Pt<sub>2</sub>Fe<sub>21</sub>C<sub>6</sub> [Fm-3m] | GGA-PBE | net magnetization: 1.5 Bohr magnetons per atom